Formula  Symmetry  Functional  Result
beta-bismuth trifluoride  -  DFT (r2SCAN)  electric field gradient Vzz at Bi -11.1 ×10²¹ V/m²; electric field gradient asymmetry η at the bismuth nucleus 0.17; modulus of the bismuth nuclear quadrupole coupling e²Qq/h 113 MHz; position of the highest-frequency peak in the bismuth NQR spectrum 18.8 MHz
intermetallic CrNi6Rh2  C2/m  DFT (r2SCAN)  electric field gradient Vzz at Cr 2.07 ×10²¹ V/m²; electric field gradient asymmetry η at the chromium nucleus 0.06; modulus of the chromium nuclear quadrupole coupling e²Qq/h 7.49 MHz; position of the highest-frequency peak in the chromium NQR spectrum 3.75 MHz; electric field gradient Vzz at Rh -3.34 ×10²¹ V/m²; electric field gradient asymmetry η at the rhodium nucleus 0.26
AgAu5Sn  C2/c  DFT (r2SCAN)  electric field gradient Vzz at Ag 4.98 ×10²¹ V/m²; electric field gradient asymmetry η at the silver nucleus 0.34; electric field gradient Vzz at Sn -12.5 ×10²¹ V/m²; electric field gradient asymmetry η at the tin nucleus 0.17
intermetallic Sc5NiIr4  P4/mmm  DFT (r2SCAN)  electric field gradient Vzz at Ni 0.41 ×10²¹ V/m²; electric field gradient asymmetry η at the nickel nucleus 0.00; modulus of the nickel nuclear quadrupole coupling e²Qq/h 1.62 MHz; position of the highest-frequency peak in the nickel NQR spectrum 0.811 MHz